Computed values

crystal	system	method	remark	log10 of the net rate per site in s⁻¹, ignoring competing reactions (150 °C)	log10 of the net rate per site in s⁻¹, ignoring competing reactions (250 °C)	log10 of the net rate per site in s⁻¹, ignoring competing reactions (350 °C)
clean (100) surface of TiN	reaction Mo(cht)(CO)3 → C10H7MoO3* + H* (by C-H scission, on the surface's metal atoms; Mo(cht)(CO)3 = tricarbonyl(cycloheptatriene)molybdenum) at a full inhibitor layer of trimethoxy(propyl)silane (bound by Si(nPr)(OMe)3 → SiC5H13O2* + CH3O*; 1.7 per nm²), 1.78 nm² surface unit cell, gas-phase pressure of 10 Pa	transition-state theory on optB88-vdW//r2SCAN+rVV10	not checked against measurements; an unconfirmed saddle; assumes that the H is carried off; with estimated vibrations	-13.5	-11.6	-10.2